First-principles data

According to DFT (r2SCAN), neutral interstitial Sr (Sr_i) in SrCa2YPd (P4/mmm) (30-atom cell, chemical potentials of the pure elements) has a formation energy E_f of 0.72 eV.

According to DFT (PBEsol), a neutral Ti antisite on the Ta site (Ti_Ta) (site 1 of 2) in TiTa2NbC3 (R3m) (28-atom cell, chemical potentials of the pure elements) has a formation energy E_f of -0.52 eV.